Computed values

compound, space group, system, functional, remark, formation energy [eV]
Ca5Ir2Bi, Fmmm, "neutral Ir vacancy, 32-atom cell, from the pure elements", N12, doubtful: it includes the strain energy of another functional's geometry, 0.57